Calculated properties

pyrochlore calcium pyroantimonate
functional: DFT (r2SCAN)
ion-clamped dielectric constant (r²SCAN): 3.94

Al6 Fe3 Mo1 Si2 (P4/mmm)
functional: DFT (r2SCAN)
theoretical density: 5.12 g/cm³
E_hull (compound itself excluded from the hull): 24 meV per atom
cohesive energy Ec: 4.49 eV per atom
total density of states (TDOS) at EF: 0.07 per eV per atom

B1 H1 Mg2 O4 (Pnma)
functional: r2SCAN+rVV10
average volume per atom: 9 Å^3/atom

TiMn2Rh (F-43m)
functional: DFT (r2SCAN)
E(lowest non-FM order) − E(FM): -158 meV per magnetic atom